compound	symmetry	method	remark	result
quaternary Heusler MnCoNiSn	-	LDA	-	density of states within about 0.4 eV of the Fermi level 0.827 states/eV per atom; spin polarisation near the Fermi level -30.36 %; largest spin moment on one atom 3.277 μB
Li3Au	Fm-3m, no. 225	LDA	-	density of states within about 0.4 eV of the Fermi level 0.334 states/eV per atom
Nb	-	r2SCAN+rVV10	doubtful	density of states within about 0.4 eV of the Fermi level 1.359 states/eV per atom
WTiMoS6	P3m1, no. 156	r2SCAN+D3(BJ)	-	density of states within about 0.4 eV of the Fermi level 0.184 states/eV per atom